DFT results

- Al2GaN3 [I4/mmm], under 20 GPa pressure: PET-MAD-S 1.6 (machine-learned potential) V/N 8.1 A^3/atom
- TiW2O8 [P-3m1]: rVV10 directionally averaged hole effective mass (harmonic mean) 3.434 mₑ
- BaCN2 [R-3m], (0001)-plane biaxial strain: +1%: LC-ωPBE calculated lowest direct bandgap 10.30 eV
- SnGaTi4 [P-6m2], ε_biax = -4.5% in the (11-20) plane, all other strains zero: PET-OMAD-S (machine-learned potential) (remark: without LO-TO splitting) highest-frequency Γ mode without LO–TO splitting 368 cm⁻¹